1. Cu3Mg(OH)6Cl2 in P-3m1: r2SCAN+U+rVV10 average QTAIM atomic volume of Cu 9.5 Å3, average QTAIM atomic volume of Mg 4.9 Å3, average QTAIM atomic volume of O 14.1 Å3, average QTAIM atomic volume of H 2.3 Å3, average QTAIM atomic volume of Cl 27.4 Å3
2. hexagonal MoNiP in P$\bar{6}$2m: DFT (r2SCAN) average QTAIM atomic volume of Mo 13.1 Å3, average QTAIM atomic volume of Ni 10.0 Å3, average QTAIM atomic volume of P 13.3 Å3
3. 4H-lead iodide: r2SCAN+rVV10 average QTAIM atomic volume of Pb 26.8 Å3, average QTAIM atomic volume of I 49.7 Å3
4. orthorhombic Ca$_{5}$YAg$_{6}$ in Cmmm: DFT (r2SCAN) average QTAIM atomic volume of Ca 15.1 Å3, average QTAIM atomic volume of Y 17.6 Å3, average QTAIM atomic volume of Ag 34.0 Å3
5. tetragonal Na$_{4}$Mg$_{3}$H$_{10}$ in I4/mmm: DFT (r2SCAN) average QTAIM atomic volume of Na 9.8 Å3, average QTAIM atomic volume of Mg 5.6 Å3, average QTAIM atomic volume of H 14.2 Å3
6. CsLi3Pb4Cl12 in Im-3: r2SCAN+rVV10 average QTAIM atomic volume of Cs 38.3 Å3, average QTAIM atomic volume of Li 4.4 Å3, average QTAIM atomic volume of Pb 23.8 Å3, average QTAIM atomic volume of Cl 34.8 Å3
7. rhombohedral MgPt$_{6}$Zn$_{8}$ in R$\bar{3}$: DFT (r2SCAN) average QTAIM atomic volume of Mg 5.4 Å3, average QTAIM atomic volume of Pt 22.2 Å3, average QTAIM atomic volume of Zn 13.1 Å3
8. orthorhombic Ti$_{2}$TaC$_{3}$ in Pnma: DFT (r2SCAN) average QTAIM atomic volume of Ti 7.9 Å3, average QTAIM atomic volume of Ta 10.5 Å3, average QTAIM atomic volume of C 12.2 Å3